At the r2SCAN level, an O atom (bonded to 1 In and 2 Ga; 3.07 Å from the defect) at an O vacancy holding one H (charge +1; as H on metal; the missing O was bonded to 1 Ga and 2 Zn; nearest metals Ga at 1.5 Å, Zn at 2.0 Å, Zn at 2.6 Å, Ga at 2.9 Å and Ga at 2.9 Å) in a-InGaZnO$_4$ cooled at a rate of 3 × 10¹² K/s (remark: such values missed their lab check; a learned potential made the glass; includes a lasting rearrangement of the glass) shows a ¹⁷O quadrupole coupling constant (C_Q) of 5.86 MHz and a η (EFG) of 0.29.